Calculated properties

Q: What does DFT (PBEsol) give for the band of the antisymmetric Si-O stretch of O bonded to C and Si (mixed with the O-C stretch of CH3 bonded to O; one mode per cell) at the reacting site after the step O-H* + SiPh(OMe)3 → O-SiPh(OMe)2* + MeOH on α-cristobalite SiO2(101) with 4.9 single silanols per nm² (1.6 nm² cell) (remark: not checked against measurements; another conformer than in r2SCAN+rVV10; the product may have lower forms; rough, from few k-points)?
A: The infrared intensity (per cell, summed over both in-plane directions) is 170 km/mol.

Task: estimate the CCSD(T)//ωB97X-D3(BJ) result for the protonolysis reaction TiCl4(g) + HBr(g) → TiBrCl3(g) + HCl(g) (remark: the same calculation in ωB97M-V missed its lab check on activation energies; its basis overbinds saddles with such heavy atoms, so the barrier is probably too low).
Answer: activation enthalpy at 298 K (from separated reactants, singlet path) 56.8 kJ/mol

Task: estimate the r2SCAN on HSE06 geometries result for a defect pair of Ga at the Al position and interstitial O in α-Al2O3 (charge +1, spin 1/2, about C1 symmetry, nucleus: O with 3 Al at 1.87 to 2.01 Å and 1 Ga at 2.06 Å, 3.39 Å from the atom with the most spin).
Answer: quadrupole coupling eQVzz/h of ¹⁷O 2.41 MHz and net spin on the atom (in its Voronoi cell) 0.037 electrons

Task: estimate the HSE06 ΔSCF result for an O atom (bonded to 3 Hf at 2.04 to 2.36 Å; 4.7 Å from the defect's centre; 3.3 Å into the amorphous HfO2 from the other interface) at an O vacancy (charge 0; 4.1 Å into the amorphous HfO2 from the interface) in a stack of amorphous HfO2 film on amorphous Al2O3 (remark: atoms' shifts narrowly missed their lab check; one small model of the interface).
Answer: core-level O 1s binding-energy shift (relative to the mean line inside the amorphous HfO2 without the defect) -0.38 eV

Task: estimate the hybrid DFT (HSE06) result for a defect pair of In at the Hf position and N at the O position in monoclinic HfO2 (P2_1/c) (charge +1, spin 1/2, on the O site with 3 Hf at a mean 2.08 Å, about C1 symmetry, nucleus: Hf with 7 O at 2.03 to 2.24 Å, 3.08 Å from the atom with the most spin) (remark: the isotropic part lacks core polarization).
Answer: isotropic ¹⁷⁷Hf hyperfine coupling a 25.3 MHz and axial ¹⁷⁷Hf hyperfine coupling b (A∥ = a + 2b) 2.60 MHz

Q: What does ωB97M-V//ωB97X-D3(BJ) give for the gas-phase dissociation NbPhF4 → NbF4 + Ph (remark: not checked against measurements)?
A: The bond dissociation energy at 0 K is 2.77 eV.

Task: estimate the PW6B95-D3(BJ)//ωB97X-D3(BJ) result for the reactant complex of the gas-phase protolysis Cu(dmap)2 + (CH3)2NNH2 → Cu(CH3N(CH3)NH)(dmap) + Hdmap (doublet; Hdmap: 1-dimethylamino-2-propanol, dmap: 1-dimethylamino-2-propoxide) (remark: not checked against measurements).
Answer: enthalpy at 298 K relative to the separated reactants -46.5 kJ/mol

Task: estimate the r2SCAN with semicore states result for an In atom (bonded to 6 O at 2.11 to 2.31 Å) in amorphous ternary oxide containing indium and gallium in a mole ratio of 3 to 1 (defect-free, quenched sample 8) (remark: such values missed their lab check, which had only other elements; a learned potential made the glass).
Answer: quadrupole coupling C_Q of ¹¹⁵In 138 MHz

Q: What does harmonic transition-state theory on r2SCAN+rVV10//rev-vdW-DF2 give for the reaction Al(C2H5)* + H* → Al* + C2H6* on Al-terminated NiAl(100) (remark: the same calculation in rev-vdW-DF2 missed its lab check on barriers)?
A: The log10 of the forward rate constant in s⁻¹ (200 °C, per site at unit coverages) is -6.0, the log10 of the forward rate constant in s⁻¹ (300 °C, per site at unit coverages) is -2.7, the log10 of the forward rate constant in s⁻¹ (400 °C, per site at unit coverages) is -0.4 and the log10 of the backward rate constant in s⁻¹ (300 °C, per site at unit coverages) is 0.1.

Q: What does hybrid DFT (HSE06) give for a defect pair of Li at the Ga position and Sn at the Ga position in wurtzite GaN (charge 0, spin 1/2, about C1 symmetry)?
A: The net spin on all the Ga atoms is -0.02 electrons, the net spin on all the Li atoms is 0.03 electrons, the net spin on all the N atoms is 0.99 electrons and the net spin on all the Sn atoms is 0.00 electrons.

Q: What does DFT (r2SCAN) give for a defect pair of F at the O position and Sr at the Zr position in baddeleyite (ZrO2) (charge -1, on the O site with 3 Zr at 2.05 to 2.16 Å) (remark: such values missed their lab check)?
A: The initial-state O 1s binding-energy shift from the perfect crystal (one atom 2.3 Å from the defect's centre) is -0.44 eV, the initial-state O 1s binding-energy shift from the perfect crystal (one atom 2.5 Å from the defect's centre, the lower in value of 2 sorts there) is -0.65 eV, the initial-state O 1s binding-energy shift from the perfect crystal (one atom 2.5 Å from the defect's centre, the higher in value of 2 sorts there) is -0.58 eV, the initial-state O 1s binding-energy shift from the perfect crystal (one atom 2.8 Å from the defect's centre) is -0.63 eV, the initial-state O 1s binding-energy shift from the perfect crystal (one atom 3.1 Å from the defect's centre, the lower in value of 2 sorts there) is -0.53 eV and the initial-state O 1s binding-energy shift from the perfect crystal (one atom 3.1 Å from the defect's centre, the higher in value of 2 sorts there) is -0.07 eV.

Q: What does PBE0-D3(BJ)/SMD//B3LYP-D4 give for the aqueous TaO(OH)2-OTaO(OH)2 + F⁻ reaction (Ta–O cleavage, Ta2O5 cluster model) (3 further explicit waters, etchant at 1 mol/L, an alternative to the lowest path found, a path on which the metal first binds the new group) (remark: this method missed its lab check; the metal has fewer neighbors than in many solids, so may react far more easily than its film; the metal may hold too few waters; ωB97M-V's barriers on metals are below measured ones; forms with a further bridge, which can be much lower, were left out)?
A: The Gibbs energy barrier at 25 °C (largest rise from the reactants or any minimum reached first) is 65.7 kJ/mol.

Q: What does r2SCAN+rVV10 give for Zn0.67Mg0.33O:S (wurtzite, 8.33% of anion sites substituted) (stress-free, one quasi-random Zn32Mg16O44S4 cell, uniform polarization reversal through the layered hexagonal structure)?
A: The volume per cation site (at the transition state) is 23.47 Å³, the c/a ratio (at the transition state) is 1.293 and the calculated band gap (at the transition state) is 1.97 eV.

Q: What does r2SCAN with a full core hole give for an O atom (neighbours Zn at 2.04 Å (which has 4 O), In at 2.11 Å (5 O), In at 2.20 Å (6 O), In at 2.57 Å (6 O)) in amorphous ternary oxide containing indium and zinc in a mole ratio of 2 to 1 (defect-free, quenched sample 2, 1 eV broadening, energy scale calibrated to ZnO's measured peak) (remark: such values missed their lab check; a learned potential made the glass)?
A: The onset of the O K-edge absorption (where the cross-section reaches 0.25 Mb) is 531.24 eV, the centroid of the O K-edge absorption (over 528 to 548 eV) is 537.93 eV, the peak energy of the O K-edge absorption (1st of 2 peaks) is 533.0 eV and the peak energy of the O K-edge absorption (2nd of 2 peaks) is 537.5 eV.

Q: What does RPBE//r2SCAN+rVV10 give for the reaction GaCH3(g) + H* → GaH(CH3)* (insertion in a surface bond) at a surface Ge atom on H-covered Ge(110) (1.36 nm² cell) (remark: not checked against measurements)?
A: The activation barrier (from the adsorbed state) is 0.42 eV, the transition-state energy (relative to the separated reactants) is 0.53 eV, the reverse barrier is 1.33 eV and the overall barrier (largest rise from any state to a later one) is 0.53 eV.

Task: estimate the DFT (r2SCAN) result for a defect pair of Te at the As position and the H interstitial in zinc-blende GaAs (F-43m) (charge 0, C3v symmetry, local vibrational mode: the highest of 2, mainly a stretch of Ga-H) (remark: the neighbours' giving way would lower it by roughly 1%).
Answer: anharmonic fundamental wavenumber (along this mode alone) 1643 cm-1, anharmonic first-overtone wavenumber 3226 cm-1, anharmonic fundamental wavenumber (with D in place of H) 1180 cm-1, anharmonic H/D wavenumber ratio 1.392 and anharmonic change of the wavenumber (from the harmonic one) -3.6 %